Mn2CoZn in P4/nmm
functional: r2SCAN
volume: 13.1 Å³ per atom

CuY₃O₅ in No. 148
functional: r2SCAN
volume: 17.4 Å³ per atom

YCoTiI7 in C2/m
functional: r2SCAN+U+rVV10
remark: the magnetic order is undecided
largest atomic moment: 2.08 μB
magnetisation: 0.00 T

VCu₃O₅ in No. 11
functional: r2SCAN+U
density: 4.27 g/cm³
energy above competing phases: 63 meV/atom

GaSiAsO₅ in No. 1
functional: r2SCAN+rVV10
energy of formation: -2.18 eV per atom

CoSrP in No. 109
functional: r2SCAN
remark: not an altermagnet
spin polarisation of a current along its best direction: 0.00 %
largest altermagnetic splitting: 0.00 eV
mean altermagnetic splitting: 0.000 eV

Fe2Rh3Si in C2/m
functional: r2SCAN+DMFT at 600 K with a fixed double counting
magnetic ions' share of the states at the poorer edge of the gap by DMFT, taken as 0 if there is no gap or a wide band sets it: 0.00 %
mean lasting moment of the Fe atoms by DMFT: 2.68 μB

Mg₅La₃Ca in No. 164
functional: r2SCAN
energy of formation: -0.12 eV per atom